Q: What does r²SCAN+rVV10 give for a cubic NaF (100)/cubic ZrO₂ (111) junction?
A: The ideal work of separation is 0.603 J/m², the shortest interatomic distance across the interface is 2.17 Å and the dipole potential step across the interface is -1.92 eV.